compound  space group  functional  result
Ni2AuSn  Fm-3m, cubic  LDA  DOS near E_F (about ±0.2 eV) 0.500 states/eV per atom; average band velocity magnitude at E_F 6.955 10⁵ m/s; isotropic shear modulus μ (Hill approximation) 30.30 GPa; Young's modulus E in the Hill approximation 86.34 GPa; elastic constant C11 199.4 GPa; elastic constant C12 186.7 GPa
TiW  Fd-3m, cubic  r2SCAN+SOC  DOS near E_F (about ±0.2 eV) 1.396 states/eV per atom; average band velocity magnitude at E_F 4.070 10⁵ m/s